When a hydrogen interstitial defect in orthorhombic WCoP (Pnma) is calculated with r²SCAN, the binding energy E$_{b}$ of one inserted H atom is -1.24 eV, the relaxation volume of one H interstitial is 2.9 Å3 and the M$_{tot}$(host cell + one H atom) − M$_{tot}$(host cell) is 0.00 μ_B. We ran r²SCAN on a hydrogen interstitial defect in orthorhombic Fe$_{3}$Al$_{2}$Si$_{4}$ (Cmcm) and found that its binding energy E$_{b}$ of one inserted H atom is -0.78 eV, its relaxation volume of one H interstitial is 2.2 Å3 and its M$_{tot}$(host cell + one H atom) − M$_{tot}$(host cell) is 0.00 μ_B. We ran r²SCAN on a hydrogen interstitial defect in orthorhombic Au$_{2}$InAl$_{2}$Sn (Cmc2$_{1}$) and found that its binding energy E$_{b}$ of one inserted H atom is -0.73 eV, its relaxation volume of one H interstitial is 8.1 Å3 and its M$_{tot}$(host cell + one H atom) − M$_{tot}$(host cell) is 0.00 μ_B. We ran r²SCAN on a hydrogen interstitial defect in tetragonal Lu$_{6}$Zr$_{21}$C$_{26}$ (I4mm) and found that its binding energy E$_{b}$ of one inserted H atom is 1.46 eV, its relaxation volume of one H interstitial is -0.7 Å3 and its M$_{tot}$(host cell + one H atom) − M$_{tot}$(host cell) is -0.85 μ_B. When a hydrogen interstitial defect in trigonal Ti$_{2}$WOs$_{3}$ (P$\bar{3}$m1) is calculated with r²SCAN, the binding energy E$_{b}$ of one inserted H atom is 0.01 eV, the relaxation volume of one H interstitial is 5.1 Å3 and the M$_{tot}$(host cell + one H atom) − M$_{tot}$(host cell) is 0.00 μ_B. When interstitial H in Ti2Ga5Ge (P42/nnm) is calculated with r²SCAN, the binding energy E$_{b}$ of one inserted H atom is -0.93 eV. We ran r²SCAN on a hydrogen interstitial defect in tetragonal NiPd$_{3}$ (P4/mmm) and found that its binding energy E$_{b}$ of one inserted H atom is 0.06 eV, its relaxation volume of one H interstitial is 5.4 Å3, its M$_{tot}$(host cell + one H atom) − M$_{tot}$(host cell) is -0.97 μ_B and its net moment loss −ΔM on addition of one H atom is 0.97 μ_B. When a hydrogen interstitial defect in tetragonal LiBeSnPN$_{4}$ (I$\bar{4}$) is calculated with r²SCAN, the binding energy E$_{b}$ of one inserted H atom is -2.17 eV and the relaxation volume of one H interstitial is 7.9 Å3. We ran r²SCAN on interstitial H in ZnGa2SnN4 (I-4) (remark: may include the filling of a band) and found that its binding energy E$_{b}$ of one inserted H atom is -1.44 eV. We ran r²SCAN on a hydrogen interstitial defect in tetragonal RhIn$_{3}$ (P4$_{2}$/mnm) and found that its binding energy E$_{b}$ of one inserted H atom is -0.41 eV, its relaxation volume of one H interstitial is -1.0 Å3 and its M$_{tot}$(host cell + one H atom) − M$_{tot}$(host cell) is 0.00 μ_B. When a hydrogen interstitial defect in rhombohedral W$_{9}$C$_{4}$ (R32) is calculated with r²SCAN, the binding energy E$_{b}$ of one inserted H atom is -0.24 eV, the relaxation volume of one H interstitial is 1.7 Å3 and the M$_{tot}$(host cell + one H atom) − M$_{tot}$(host cell) is 0.00 μ_B. We ran r²SCAN on interstitial H in ScZr2N3 (Pnma) and found that its binding energy E$_{b}$ of one inserted H atom is -1.49 eV, its relaxation volume of one H interstitial is 2.9 Å3 and its M$_{tot}$(host cell + one H atom) − M$_{tot}$(host cell) is 0.00 μ_B.